Simulation summary

compound & symmetry & case & method & DOS within ~0.4 eV of E$_F$ [states/eV per atom] \\
\hline
Pt$_2$NiPdSe$_8$ & P$\bar{1}$ & using the Pt$_2$NiPdS$_8$ cell parameters & DFT-r2SCAN & 0.364 \\